DFT results

formula & system & functional & nearest-neighbour F–Si distance, charge state +1 [angstrom] & nearest-neighbour F–Zr distance, charge state -1 [angstrom] \\
\hline
zircon (ZrSiO$_{4}$) & interstitial F atom & DD-RSH-CAM & 1.60 & 2.15 \\